DFT results

crystal  space group  method  remark  highest Γ-point phonon frequency [1/cm]
Al4Ga3Ba2Ge  No. 115  PET-MAD-S 1.6 (machine-learned potential)  without LO-TO splitting  282